r2SCAN meta-GGA predicts that Ti2Nb4CN5 (P1, No. 1) has an electronic density of states near the Fermi level (within about 0.4 eV) of 0.420 states/eV per atom.
rVV10 predicts that a neutral V interstitial in Mo2VSe6 (Cm) (27-atom cell) has an electronic density of states near the Fermi level (within about 0.4 eV) of 0.168 states/eV per atom, a spin polarization around the Fermi energy of 38.11 %, a total magnetic moment per cell of 2.029 μB and a largest atomic spin magnetic moment of 1.864 μB.
rVV10 predicts that a neutral H interstitial in RbO8 (P4/mmm) (36-atom cell) has an electronic density of states near the Fermi level (within about 0.4 eV) of 0.500 states/eV per atom.
OFR2 gives Ta3Mo2 (I4/mmm) an electronic density of states near the Fermi level (within about 0.4 eV) of 0.903 states/eV per atom.
DFT-LDA predicts that silicon-site zinc in vanadium disilicide (P3212, No. 153) (on 1 of 18 sublattice sites) has an electronic density of states near the Fermi level (within about 0.4 eV) of 0.460 states/eV per atom.
HISS gives a neutral nitrogen-on-carbon antisite defect (site 2 of 2) in Hf5C4N (C2/m, No. 12) (simulation box of 30 atoms) an electronic density of states near the Fermi level (within about 0.4 eV) of 0.133 states/eV per atom.
GGA-PBEsol gives Pt substituting for Fe in ScFeCo2Sb2 (Pmn21) (1 in 4) an electronic density of states near the Fermi level (within about 0.4 eV) of 0.585 states/eV per atom, a spin polarization around the Fermi energy of 17.02 %, a total magnetic moment per cell of 10.14 μB and a largest atomic spin magnetic moment of 2.780 μB.
mTASK gives a neutral missing iridium atom in Ru2IrNiAl4 intermetallic (R-3m, No. 166) (simulation box of 32 atoms) an electronic density of states near the Fermi level (within about 0.4 eV) of 0.183 states/eV per atom.
HSE06 hybrid DFT predicts that germanium-site antimony in Y3Al4Ge2 (yttrium aluminum germanide) (P31m, No. 157) (on 1 of 6 sublattice sites) has an electronic density of states near the Fermi level (within about 0.4 eV) of 0.330 states/eV per atom.
r2SCAN+rVV10 predicts that hafnium-site niobium in Hf4InSn intermetallic (P4/mcc, No. 124) (on 1 of 16 sublattice sites) has an electronic density of states near the Fermi level (within about 0.4 eV) of 0.597 states/eV per atom.
HSE06+D3(BJ) gives Bi substituting for Ta in Zr3TaS8 (R-3m) (1 in 4) an electronic density of states near the Fermi level (within about 0.4 eV) of 0.188 states/eV per atom.
r2SCAN meta-GGA gives Ti2Mo2Se7Te (Pm) an electronic density of states near the Fermi level (within about 0.4 eV) of 0.572 states/eV per atom.
HISS predicts that a neutral missing vanadium atom (site 1 of 5) in V12CuGe3 (vanadium copper germanide) (Pmmm, No. 47) (simulation box of 32 atoms) has an electronic density of states near the Fermi level (within about 0.4 eV) of 0.621 states/eV per atom.
SOGGA predicts that Ta substituting for W (next to 2 Mo, 1 Nb and 5 W) in NbW4Mo (C2/m) (1 in 24) (remark: doubtful) has an electronic density of states near the Fermi level (within about 0.4 eV) of 0.452 states/eV per atom.
rev-vdW-DF2 gives Pt substituting for Pd in NbPdSi (Pnma) (1 in 8) an electronic density of states near the Fermi level (within about 0.4 eV) of 0.565 states/eV per atom.
BEEF-vdW gives TiMnAl2 (P4/mmm) an electronic density of states near the Fermi level (within about 0.4 eV) of 0.742 states/eV per atom, a spin polarization around the Fermi energy of -19.02 % and a largest atomic spin magnetic moment of 2.318 μB.